{"formula": "monoclinic CdMn7In16O32", "sg": "C2", "xc": "r²SCAN+U", "remark": "the magnetic order is undecided", "largest atom-resolved magnetic moment [Bohr magnetons]": 4.23, "magnetization [T]": 0.08, "energetic preference for ferromagnetism over the lowest-lying alternative ordering [meV per magnetic atom]": -13}